amorphous InGaZnO$_{4}$ generated with a cooling rate of 3 K/ps, H atom (of a hydroxyl; nearest O at 0.988 and 1.82 Å; its O has Zn at 2.11 Å (which has 5 O), In at 2.24 Å (6 O), Zn at 2.48 Å (5 O)) at interstitial H (charge -1; as a hydroxyl; nearest metals In at 2.5 Å, In at 2.5 Å, In at 2.7 Å, Zn at 2.8 Å and Zn at 2.8 Å) by r2SCAN (remark: such values missed their lab check, which had only other elements; a learned potential made the glass; it may ionize in a larger cell; metals trap two of the electrons, and in HSE06 such forms are almost never as stable as charge +1; includes a lasting rearrangement of the glass) → quadrupole coupling C_Q of ²H 0.220 MHz, field-gradient asymmetry η 0.07